Computed values

crystal & system & method & remark & result \\
\hline
(0001) face of beta-Si$_3$N$_4$ bearing 6.0 NH$_2$ and 6.0 NH species per square nanometre & surface N atom (bonded to 2 H and Si, and to Hf of the adsorbate; donating an H bond to N; level with the adsorbate-free surface's top heavy atom) beside the adsorbed product of the step Hf-N-H* + SiH2I2 → Hf-N-SiH2I* + HI (earlier: HfCl4 binds at N-H and loses Cl as HCl, then NH3 replaces the grafted group's Cl with NH2, releasing HCl (three times)), at a coverage of 0.67/nm² & PBEsol ΔSCF on r²SCAN+rVV10 geometries & its lab check passed, but had no case like this; the product may have lower forms & BE(N 1s) relative to E$_{vac}$ of the surface prior to adsorption (single-line experimental calibration) 401.76 eV; N 1s relative binding energy (substrate line set to zero) 1.21 eV \\
(101) surface of α-cristobalite SiO$_2$ with a single-silanol density of 4.9 nm⁻² & N atom (in C6H19AlN3; bonded to H, 2 C and Al; donating an H bond to O) of reacted Al(NMe2)3 (turned into C6H19AlN3 (with H from the slab, on O)), at a coverage of 0.61/nm² & PBEsol ΔSCF on r²SCAN+rVV10 geometries & its lab check passed, but had no case like this; other products may be lower & BE(N 1s) relative to E$_{vac}$ of the surface prior to adsorption (single-line experimental calibration) 406.40 eV \\